DFT results

Crystal; Symmetry; System; Method; Remark; Variation of the total magnetic moment [μB]
L12-ordered Pt3Co; -; neutral V(Pt) center, platinum-rich environment; r²SCAN; ends as Co on Pt's site, 4.7 Å from a vacancy of Co; -1.2
Ru7Mo; P-6m2, no. 187; neutral V(Mo) center, molybdenum-rich environment; r²SCAN; ends as Ru on Mo's site beside a vacancy of Ru; 0.0
ScAgP2S6; P-31c, no. 163; neutral V(Sc) center, scandium-rich environment; r2SCAN+rVV10; ends as Ag on Sc's site beside a vacancy of Ag; 1
Sc2Ti2GeSi; P4mm; neutral Sc vacancy, site 1a at 0 0 0, Sc-rich; r²SCAN; ends as Ti on Sc's site beside a vacancy of Ti; 1.7